Simulation summary

With HSE06 (partly with r2SCAN force constants) + T-matrix and Boltzmann transport, we obtain for a Li dopant on a C site (Li_C) in 4H-SiC (4H structure, lithium shifted off the quasicubic carbon site to an interstitial-like position next to the vacancy, 1×10²⁰ defects per cm³ in the +1 charge state, ignoring scattering by free carriers, at 300 K in the relaxation time approximation) (remark: the same calculation in r2SCAN missed its lab check on dopants that give free carriers; the defect's scattering is probably a little low; from a small supercell, whose images affect the defect strongly) a phonon frequency f_50 at 50% of the accumulated κ_ph of 2.4 THz and a Λ_ph at 50% cumulative κ_ph of 2200 nm.